Calculated properties

[r2SCAN meta-GGA] AuPbY (P63/mmc): calculated band gap = 0.00 eV